When Mg$_2$GeO$_4$ [Imma, no. 74] is calculated with HSE06 hybrid DFT, the calculated band gap is 4.9 eV. Experiment gives Mg2GeO4 (spinel, Fd-3m) an optical gap of 5.1 eV (film, spectroscopic ellipsometry).